DFT results

Within r2SCAN molecular dynamics, the recoil ejection of HfCl from the surface of amorphous HfO2 with 6.7 OH per nm², then modified (OH replaced by Cl: 3.3 per nm²) (kick along the outward normal to the group HfCl as a whole with ligands that it shared with its neighbours, which has 5 Hf-O, 1 Hf-Cl and 1 Cl-Hf bonds to the surface and whose Hf lies 3.39 Å below the highest atom, 1.19 nm² cell at 0 K, one trajectory after a recoil of 14.33 eV, the departing fragment being the kicked atoms with any ligands that hung on them, less any that have broken away) (remark: may be off, as the trajectory didn't conserve energy well; a learned potential made the glass) is found to have a Δz of the departing fragment at 178.3 fs of 3.50 angstrom, a Δz of the departing fragment at 232.09 fs of 4.00 angstrom, a Δz of the departing fragment at 352.27 fs of 4.50 angstrom, a Δz of the departing fragment at 460.23 fs of 5.00 angstrom and a Δz of the departing fragment at 549.28 fs of 5.50 angstrom.